First-principles data

Q: What does GGA-PBEsol give for Pca2₁ ZrO₂ with Lu on 3.12% and Ta on 3.12% of the cation sites (stress-free, one quasi-random Zr30LuTaO64 cell) (remark: not checked against measurements)?
A: The BH is 206 GPa and the Hill average of the shear modulus, μH is 103 GPa.